formula	space group	method	formation enthalpy [eV atom⁻¹]
orthorhombic CsCe$_{2}$S$_{4}$	#62	r2SCAN+rVV10	-2.1
triclinic Mn$_{3}$FeSn$_{2}$(PO$_{4}$)$_{6}$	#1	r2SCAN+U	-2.2
Y10Sb3Te3	P-62m	r2SCAN+rVV10	-1.1
monoclinic La$_{12}$Cu$_{10}$O$_{31}$	#5	r²SCAN	-2.4
monoclinic K$_{2}$Cu$_{4}$Sc$_{4}$S$_{9}$	#12	r²SCAN	-1.5
orthorhombic RbLiHfS$_{3}$	#63	r²SCAN	-1.7
rhombohedral Pu$_{2}$Rh$_{3}$Si	#166	r²SCAN	-0.9
monoclinic Y$_{4}$MnS$_{7}$	#8	r²SCAN	-2.2
FeCo3Ir	C2/m	r²SCAN	0.0
hexagonal Ce$_{3}$FeInS$_{7}$	#173	r²SCAN	-1.8
orthorhombic SrCa$_{7}$Mn$_{6}$Fe$_{2}$O$_{24}$	#38	r2SCAN+U	-2.4
orthorhombic Mn$_{4}$AlGe	#26	r²SCAN	-0.2
tetragonal CeRuSi$_{3}$	#107	r²SCAN	-0.7
orthorhombic Mg$_{8}$IrAg$_{2}$	#71	r²SCAN	-0.2
monoclinic Cu$_{2}$PdBr$_{8}$	#12	r2SCAN+rVV10	-0.3
triclinic Li$_{6}$Be$_{3}$(BO$_{3}$)$_{4}$	#2	r²SCAN	-2.6
tetragonal SrTi$_{2}$As$_{2}$O	#123	r²SCAN	-1.8
ZrSiP2	Pm	r²SCAN	-0.8
La2MnIr3Ge4	P-4m2	r²SCAN	-0.8
rhombohedral GaGeS	#166	r2SCAN+rVV10	-0.5
cubic SrCaB$_{12}$	#225	r²SCAN	-0.5
K2MgSnCl6	P21/c	r2SCAN+rVV10	-2.0
orthorhombic Ca$_{3}$Al$_{2}$N$_{4}$	#52	r²SCAN	-1.3
double perovskite LiPr$_{2}$RuO$_{6}$	-	r²SCAN	-2.6